First-principles data

HSE run on Nb3Ni2 (P63/mmc) finished: N(E) within ~0.2 eV of EF = 0.771 states/eV per atom, shear modulus (VRH average) = 41.69 GPa, E_VRH = 116.1 GPa, C11 = 209.6 GPa, C12 = 169.9 GPa, C13 = 149.7 GPa
GGA-PBEsol run on Pt3Pd4Sn (C2/m) finished: N(E) within ~0.2 eV of EF = 1.048 states/eV per atom
LDA run on SnS (P6̄m2) finished: N(E) within ~0.2 eV of EF = 0.279 states/eV per atom, mean Fermi speed = 7.261 10⁵ m/s
r2SCAN+rVV10 run on Sn₅STe₄ (Imm2), in the Ge₅STe₄ lattice finished: N(E) within ~0.2 eV of EF = 0.160 states/eV per atom
LAK run on MgPt8 (I4/mmm) finished: N(E) within ~0.2 eV of EF = 0.894 states/eV per atom
LDA (VWN) run on InGaFe₆ (P4/mmm) finished: N(E) within ~0.2 eV of EF = 0.499 states/eV per atom, spin polarization around the Fermi energy = -45.22 %, largest on-site spin moment = 2.402 μ_B
GGA-PBEsol run on Bi₂TmO₄Cl (P4/mmm) finished: N(E) within ~0.2 eV of EF = 0.773 states/eV per atom, spin polarization around the Fermi energy = -100 %, largest on-site spin moment = 1.822 μ_B
r²SCAN run on ZnAuPt₂Ba₄ (P6̄m2), +2.4% (112̄0) biaxial strain, out-of-plane dimension fixed finished: N(E) within ~0.2 eV of EF = 0.678 states/eV per atom, strain energy Es = 5.190 meV/atom, half-trace of the in-plane stress tensor (compression negative) = 0.864 GPa
r2SCAN+SOC run on Sr2RhPt3Si4 (P-4m2) finished: N(E) within ~0.2 eV of EF = 0.472 states/eV per atom
optB88-vdW run on Pd₃Ti₂ (Cmcm) finished: N(E) within ~0.2 eV of EF = 0.850 states/eV per atom
optB88-vdW run on BiInS₂ (C2/m) finished: N(E) within ~0.2 eV of EF = 0.144 states/eV per atom
r²SCAN run on NiPtGeSi (P4mm) finished: N(E) within ~0.2 eV of EF = 0.224 states/eV per atom, mean Fermi speed = 6.453 10⁵ m/s
r²SCAN run on Pt₆ZnMg (Fm3̄m), -2.4% (111) biaxial strain, out-of-plane dimension fixed finished: N(E) within ~0.2 eV of EF = 0.801 states/eV per atom, strain energy Es = 30.22 meV/atom, half-trace of the in-plane stress tensor (compression negative) = -14.66 GPa
r²SCAN run on Pd₂Co₃Ge₃ (P3m1), in the Co₃Pd₂Ni₃ lattice finished: N(E) within ~0.2 eV of EF = 0.476 states/eV per atom, spin polarization around the Fermi energy = -23.57 %, largest on-site spin moment = 1.578 μ_B
r²SCAN run on NiPtFe₄ (Cmmm) finished: N(E) within ~0.2 eV of EF = 0.752 states/eV per atom, spin polarization around the Fermi energy = -62.50 %, largest on-site spin moment = 2.914 μ_B
HSE run on Sn₄CoRuCa₂ (Amm2), biaxially strained by +0.5% in the (001) plane finished: N(E) within ~0.2 eV of EF = 0.409 states/eV per atom, strain energy Es = 0.559 meV/atom, half-trace of the in-plane stress tensor (compression negative) = 0.862 GPa
r²SCAN run on IrY₃ (Cmcm), under 6 GPa finished: N(E) within ~0.2 eV of EF = 0.908 states/eV per atom
r²SCAN run on Nb₂Ta₅ (I4/mmm), biaxially strained by -3% in the (001) plane (remark: doubtful: the k-mesh, or the interpolation on it, may be too coarse) finished: N(E) within ~0.2 eV of EF = 1.308 states/eV per atom
MS0 run on Sn3NbN (Pm-3m) finished: N(E) within ~0.2 eV of EF = 0.562 states/eV per atom
r²SCAN run on CdTa₂ (I4/mmm) finished: N(E) within ~0.2 eV of EF = 1.016 states/eV per atom, mean Fermi speed = 3.450 10⁵ m/s, C11 = 181.6 GPa, C12 = 189.7 GPa, C13 = 108.2 GPa, C33 = 179.9 GPa
SG4 run on CuV₂ (Fmmm), +2.4% (001) biaxial strain, out-of-plane dimension fixed (remark: doubtful: the k-mesh, or the interpolation on it, may be too coarse) finished: N(E) within ~0.2 eV of EF = 0.886 states/eV per atom
GGA-PBEsol run on Y2CuGe6 (Amm2), +2% uniaxial strain along [010] finished: N(E) within ~0.2 eV of EF = 0.240 states/eV per atom, strain energy Es = 2.939 meV/atom, uniaxial stress σ (positive in tension) = 2.554 GPa
MGGAC run on AgEuSeF (P4/nmm) (remark: doubtful: the average over energy may be far from the value at the Fermi level itself, and can even change the other way) finished: N(E) within ~0.2 eV of EF = 1.534 states/eV per atom
HSE run on NiPtCoSi₃ (Pmm2) finished: N(E) within ~0.2 eV of EF = 0.379 states/eV per atom
GGA-PBEsol run on Pt₃ZnMgSi (R3m) (remark: doubtful) finished: N(E) within ~0.2 eV of EF = 0.188 states/eV per atom
LAK run on Ga₃Y (Pm3̄m), biaxially strained by -1% in the (001) plane finished: N(E) within ~0.2 eV of EF = 0.389 states/eV per atom, mean Fermi speed = 7.597 10⁵ m/s
GGA-PBEsol run on GaFe₆Ge (P6̄m2), -3% (0001) biaxial strain, out-of-plane dimension fixed finished: N(E) within ~0.2 eV of EF = 0.879 states/eV per atom, spin polarization around the Fermi energy = 6.76 %, largest on-site spin moment = 1.948 μ_B, strain energy Es = 31.93 meV/atom, half-trace of the in-plane stress tensor (compression negative) = -15.14 GPa
r2SCAN+rVV10 run on SbBSe (R3̄m) finished: N(E) within ~0.2 eV of EF = 0.127 states/eV per atom
GGA-PBEsol run on Re5Fe3 (Cmmm), on the lattice of Mn5Fe3 (remark: doubtful) finished: N(E) within ~0.2 eV of EF = 0.705 states/eV per atom
r²SCAN run on PtAgCuAl5 (P3m1) finished: N(E) within ~0.2 eV of EF = 0.234 states/eV per atom
SG4 run on NiBa₄ (Fdd2) finished: N(E) within ~0.2 eV of EF = 0.870 states/eV per atom
r²SCAN run on SnSc₃ (Pm3̄m) finished: N(E) within ~0.2 eV of EF = 2.033 states/eV per atom, mean Fermi speed = 1.935 10⁵ m/s